First-principles data

Within r2SCAN+rVV10, the band of the In-F stretch of F bonded to In (one mode per cell) on fluorinated bixbyite In2O3(111), with 10.1 F per nm² (1.8 nm² cell) (remark: one of several forms of this termination; noisy force constants) is found to have an interatomic force constant along the bond axis, from the Cartesian Hessian of 18.0 eV/Å².